DFT results

the gas-phase dissociative ionization e⁻ + AuCl → Au⁺ + Cl + 2 e⁻
functional: CCSD(T)//ωB97X-D3(BJ)
remark: not checked against measurements
minimum energy thermochemically required for the reaction at 0 K: 12.04 eV